Q: What does DFT (PBEsol) give for ordered Si0.5Ge0.5 in #44 (biaxial ε_∥ = -0.8%, (001) plane)?
A: The lowest optical phonon at the zone centre (negative if imaginary) is 93.24 cm⁻¹.

Task: estimate the PET-OMat-S (machine-learned potential) result for lanthanum aluminum oxide in #74.
Answer: lowest optical phonon at the zone centre (negative if imaginary) 32.01 cm⁻¹

Q: What does PET-OMat-S (machine-learned potential) give for In2Al2AsSb3 in #25?
A: The lowest optical phonon at the zone centre (negative if imaginary) is 40.85 cm⁻¹, the mean lattice thermal conductivity at 300 K is 11.02 W/(m K) and the mean lattice thermal conductivity at 300 K with a single isotope of each element is 11.09 W/(m K).

Q: What does PET-MAD-S 1.6 (machine-learned potential) give for Ti2MoRu9 in #164?
A: The lowest optical phonon at the zone centre (negative if imaginary) is 88.03 cm⁻¹.

Task: estimate the DFT (PBEsol) result for ruthenium dinitride in #58 (under 9 GPa pressure).
Answer: lowest optical phonon at the zone centre (negative if imaginary) 201.8 cm⁻¹

Q: What does DFT (PBEsol) give for CsScSe2 in P-3m1?
A: The lowest optical phonon at the zone centre (negative if imaginary) is 52.52 cm⁻¹, the mean electronic relative permittivity is 6.913 and the long-wavelength refractive index (mean over directions) is 2.629.

Task: estimate the r2SCAN meta-GGA result for Ra2SrBr6 in #189.
Answer: lowest optical phonon at the zone centre (negative if imaginary) 42.42 cm⁻¹, mean electronic relative permittivity 3.427, long-wavelength refractive index (mean over directions) 1.851 and birefringence (extraordinary less ordinary index) -0.030

Q: What does r2SCAN meta-GGA give for CaY2TiO6 in #146 (at the lattice parameters of CaIn2TiO6)?
A: The lowest optical phonon at the zone centre (negative if imaginary) is 163.4 cm⁻¹, the mean electronic relative permittivity is 4.240, the long-wavelength refractive index (mean over directions) is 2.059 and the birefringence (extraordinary less ordinary index) is -0.048.